H:Si₀.₅Ge₀.₅(100)-2×1 with both atoms of every dimer singly H-terminated, band of the rock of CH3 bonded to Si (mixed with the antisymmetric Si-C stretch of CH3 bonded to Si; the 2nd highest in wavenumber of 3 such; 2 modes per cell) at the reacting site after the step Si-H* + SiMe3(NMe2) → Si-SiMe3* + HNMe2, slab model with a cell area of 1.2 nm² by r²SCAN+rVV10 (remark: one random arrangement of the alloy; the product may have lower forms) -> participation of the named motion in the band 62 %
hydroxylated α-cristobalite SiO₂(101) (single silanols, 4.9 OH/nm²), band of the antisymmetric Hf-Cl stretch of Cl bonded to Hf (mixed with the torsion of OH bonded to Si; one mode per cell) at the reacting site before the step O-HfCl3* + N2H4 → O-HfCl2(NHNH2)* + HCl (earlier: HfCl4 binds at O-H and loses Cl as HCl), slab model with a cell area of 1.6 nm² by r²SCAN+rVV10 (remark: less sure, as it couples to atoms that were held) -> participation of the named motion in the band 60 %
Si(100)-(2×1)-H phase with all dimers doubly occupied as H–Si–Si–H, band of the Ru-C stretch of CH bonded to two C and Ru (mixed with the motion of the slab's own bonds; Ru-Si stretch of Si bonded to Ru and four Si; the lower in wavenumber of 2 such; one mode per cell) at the reacting site after the step Si-H* + RuCp2 → Si-Ru(C5H5)* + CpH, slab model with a cell area of 1.2 nm² by r²SCAN+rVV10 (remark: the product may have lower forms; less sure, as it couples to atoms that were held) -> participation of the named motion in the band 53 %
hydroxylated monoclinic HfO2(-111), with 2.3 terminal OH and 2.3 bridging OH per nm², band of the skeletal bend at CH bonded to two C (mixed with the skeletal bend at C bonded to two C and N; the 3rd highest in wavenumber of 3 such; one mode per cell) at the reacting site after the step OH* + aniline → NHPh* + H2O, 1.3 nm² cell by r²SCAN+rVV10 (remark: the product may have lower forms) -> participation of the named motion in the band 69 %
bare (0001)-oriented Ru, band of the skeletal bend at Ru bonded to C and 9 Ru (mixed with the skeletal bend at CH2 bonded to C and three Ru; antisymmetric Ru-C stretch of CH2 bonded to C and three Ru; one mode per cell) at the reacting site before the step Et* + H* → C2H6 (earlier: C2H6 dissociates at a bond to H), slab model with a cell area of 1.0 nm² by r²SCAN+rVV10 -> participation of the named motion in the band 37 %
(101̄0) face of AlN whose topmost Al atoms each carry one NH₂ and whose topmost N atoms each carry one H, band of the rock of CH3 bonded to Si (mixed with the rock of NH2 bonded to Al; the 2nd highest in wavenumber of 3 such; 2 modes per cell) at the reacting site after the step N-H* + SiMe3(NMe2) → N-SiMe3* + HNMe2, slab model with a cell area of 0.9 nm² by r²SCAN+rVV10 (remark: the product may have lower forms) -> participation of the named motion in the band 54 %
clean GaN(0001)-2×2 with Ga adatoms, band of the wag of H bonded to two Ga (mixed with the bend of GaH bonded to three N; one mode per cell) at the reacting site after the step H2(g) → H* + H* (at an adatom and the nearest rest atom (bare Ga and bare Ga)), slab model with a cell area of 1.0 nm² by r²SCAN+rVV10 (remark: the product may have lower forms; less sure, as it couples to atoms that were held) -> participation of the named motion in the band 68 %
hydroxylated α-Al2O3(0001), with 15.3 bridging OH per nm², band of the bend of OH bonded to two Al (mixed with the bend of OH bonded to two Al and Hf; the 3rd highest in wavenumber of 4 such; 5 modes per cell) at the reacting site after the step O-H* + O-HfCl3* → (O)2HfCl2* + HCl (earlier: HfCl4 binds at O-H and loses Cl as HCl), 1.4 nm² cell by r²SCAN+rVV10 (remark: the product may have lower forms; less sure, as it couples to atoms that were held) -> participation of the named motion in the band 77 %
Ge(100)-(2×1), with one H on each dimer atom, band of the skeletal bend at Mo bonded to Cl, Ge and two O (one mode per cell) at the reacting site after the step Ge-H* + MoO2Cl2 → Ge-MoO2Cl* + HCl, 1.3 nm² cell by r²SCAN+rVV10 (remark: the product may have lower forms) -> participation of the named motion in the band 77 %
(0001)-oriented β-Si₃N₄ with 6.0 OH and 6.0 NH surface species per nm², band of the bend of OH bonded to Si (mixed with the bend of NH bonded to two Si; motion of the slab's own bonds; 9 modes per cell), slab model with a cell area of 1.5 nm² by r²SCAN+rVV10 -> participation of the named motion in the band 66 %